When sodium pentasulfide (Na2S5) (space group C2/m, no. 12) is calculated with PBEsol, the lowest zone-center optical phonon frequency (negative if imaginary) is -76.17 cm^-1. When Nb4Ni (space group Fmmm, no. 69) is calculated with r²SCAN, the lowest zone-center optical phonon frequency (negative if imaginary) is 75.82 cm^-1. We ran MACE-MPA-0 (machine-learned potential) on KCd2InSe4 (space group I-42m, no. 121) ((001) in-plane biaxial strain of +3%, no out-of-plane cell relaxation) and found that its lowest zone-center optical phonon frequency (negative if imaginary) is 42.03 cm^-1. We ran SevenNet-l3i5 (machine-learned potential) on LiRhF6 (space group R-3, no. 148) and found that its lowest zone-center optical phonon frequency (negative if imaginary) is 74.48 cm^-1. We ran PBEsol on K2Sr2AsP (space group P-4m2, no. 115) and found that its lowest zone-center optical phonon frequency (negative if imaginary) is 70.00 cm^-1. When HfGeSe4 (space group I41/a) (+2.4% uniaxial strain along [100]) is calculated with SevenNet-0 (machine-learned potential), the lowest zone-center optical phonon frequency (negative if imaginary) is 56.14 cm^-1. We ran HSE06 on Mg2Sc2Cu (space group I4/mmm, no. 139) and found that its lowest zone-center optical phonon frequency (negative if imaginary) is 118.6 cm^-1. When Ba2LaTaO6 (space group C2/m) (at 10 GPa) is calculated with PBEsol, the lowest zone-center optical phonon frequency (negative if imaginary) is 78.75 cm^-1.